compound	space group	case	functional	remark	result
tetragonal MgIn2SnP4	I-42m, tetragonal	-	r²SCAN+rVV10	-	density 4.10 g/cm³; energy above competing phases 0 meV/atom; cohesive energy 3.47 eV/atom
orthorhombic K5AlO4	Pbca, orthorhombic	-	DFT (r2SCAN)	-	theoretical band gap 3.04 eV
monoclinic Sc2Sn3Te6	C2/m, monoclinic	-	r²SCAN+rVV10	-	energy of formation -0.74 eV per atom
Tl4CdNb2O8	C2	-	hybrid DFT (HSE06)	-	energy of formation -1.67 eV per atom
Sr3Sn2O7	Cmc21	-	DFT (r2SCAN)	-	bulk modulus 137 GPa
orthorhombic SnBrF	Pnma, orthorhombic	-	B3LYP	-	theoretical band gap 5.15 eV
Ti2GaN	P63/mmc	-	DFT (r2SCAN)	-	energy of formation -1.33 eV per atom
monoclinic Cu2In2Te3S	C2, monoclinic	(110) surface plane	r²SCAN+rVV10	may be polar	surface energy 0.62 J/m²
orthorhombic Y2Te3S2	Cmcm, orthorhombic	(110) surface plane	DFT (r2SCAN)	-	work function 5.24 eV
trigonal V2Mo	P-3m1, trigonal	spin-orbit: if heavy	anisotropic Eliashberg theory in r²SCAN	-	superconducting temperature by anisotropic Eliashberg theory in r2SCAN, with any correction for spin-orbit coupling 3.3 K
orthorhombic YGeH	Cmcm, orthorhombic	-	vdW-DF-cx	-	net moment 0.00 μB per atom
tetragonal Zr5ReOs4	P4/mmm, tetragonal	without spin polarization	DFT (r2SCAN)	-	energy of formation -0.56 eV per atom
cubic PtP3	Im-3, cubic	-	DFT (r2SCAN)	-	shear modulus 76 GPa; Young's modulus 194 GPa
monoclinic KLa2Ga3Ge5As4O2	P21/m, monoclinic	-	hybrid DFT (HSE06)	-	theoretical band gap 0.69 eV
hexagonal Ti5Si3C	P63/mcm, hexagonal	(11-22) surface plane	DFT (r2SCAN)	-	work function 3.80 eV
LiNdTe5Se	P21/m	-	vdW-DF3-opt2	-	density 6.16 g/cm³; energy above competing phases 66 meV/atom; states at Fermi level 0.31 per eV per atom
tetragonal Sc2Co	I4/mcm, tetragonal	-	DFT (r2SCAN)	-	shear modulus 12 GPa; Young's modulus 35 GPa
ZnGa2Te4	I-42m	(103) surface	DFT (r2SCAN)	-	surface energy 0.33 J/m²
cubic Ni2InO4	Fd-3m, cubic	(331) surface plane	DFT (r2SCAN)	-	surface energy 1.40 J/m²
orthorhombic CaMo2O4	Pnma, orthorhombic	temperature: 300	Boltzmann equation in r²SCAN+U	-	mean width of the phonons, as a share of their frequency, in r2SCAN+U at 300 K 1.1 %; share of the lattice thermal conductivity that is tunnelling between modes at 300 K by the Boltzmann equation in r2SCAN+U 4.58 %
monoclinic Au3Cd2In	P2/c, monoclinic	-	DFT (r2SCAN)	-	net moment 0.00 μB per atom
rhombohedral Sc4CO3	R-3m, rhombohedral	(01-18) surface plane	DFT (r2SCAN)	-	surface energy 1.25 J/m²
Ta2Os3IrZn2	P4/mmm	-	DFT (r2SCAN)	-	volume 14.9 Å³ per atom
tetragonal Pd8Ge	I4/mmm, tetragonal	-	DFT (r2SCAN)	-	density 11.49 g/cm³; energy above competing phases 43 meV/atom; cohesive energy 4.23 eV/atom; states at Fermi level 1.17 per eV per atom
ZrSnO3	R-3	(0001) surface	DFT (r2SCAN)	-	ionization potential 5.39 eV
monoclinic Cr12O17S	P2/c, monoclinic	-	r²SCAN+U	-	net moment 0.00 μB per atom
CaMnB4	Pbam	(111) surface	DFT (r2SCAN)	-	work function 3.22 eV
tetragonal Hf2IrCuSn2	I-42d, tetragonal	temperature: 300	derived from AMSET without the carriers' screening of phonons (r²SCAN's bands fitted to HSE06's, with spin-orbit coupling), and from the phonons' Boltzmann equation (r²SCAN)	-	peak figure of merit with electrons at 600 K for the lattice scaled from 300 K 0.39
orthorhombic TiGe7O16	Cmmm, orthorhombic	temperature: 300	hybrid DFT (HSE06)	-	lattice thermal conductivity in its best direction at 300 K by the Boltzmann equation in HSE06 32.41 W/(m K); mean lattice thermal conductivity with one isotope of each element at 300 K by the Boltzmann equation in HSE06 29.27 W/(m K); share of the heat-carrying phonons' scattering that is by four-phonon collisions at 300 K by the Boltzmann equation in HSE06 3.6 %; free path beyond which half of the heat is carried at 300 K by the Boltzmann equation in HSE06 80.3 nm; lattice thermal conductivity along a at 300 K by the Boltzmann equation in HSE06 26.09 W/(m K); lattice thermal conductivity along b at 300 K by the Boltzmann equation in HSE06 26.62 W/(m K)
monoclinic LiCa4AlAs4	P21, monoclinic	-	DFT (r2SCAN)	-	energy of formation -1.26 eV per atom
trigonal Bi4MgS7	P-3m1, trigonal	-	r²SCAN+rVV10	-	bulk modulus 38 GPa
orthorhombic BaMn2VO4(AsO4)	Ibca, orthorhombic	-	r²SCAN+U	-	density 4.84 g/cm³; energy above competing phases -7 meV/atom